Calculated properties

| crystal | symmetry | case | theory | result |
|---|---|---|---|---|
| PdCu<sub>8</sub> | - | (100) thin film, slab thickness ca. 12 Å, Miller indices {110} in the underlying cubic lattice, Ag substitution at the outermost Cu positions | HSE06 | theoretical band gap E<sub>g</sub> 0.00 eV |
| (110)-oriented tetragonal Hf<sub>2</sub>CN surface | P4/nmm | 11.4 Å thick film | r2SCAN+SOC | work function Φ 2.74 eV |
| SrSiAs2 | I-42d | - | GW (G0W0 from r2SCAN) | theoretical band gap E<sub>g</sub> 1.44 eV |
| (010)-oriented monoclinic Sc<sub>6</sub>SiSe<sub>3</sub>S<sub>2</sub> surface | C2/m | 11.2 Å thick film | HSE06 | theoretical band gap E<sub>g</sub> 0.00 eV |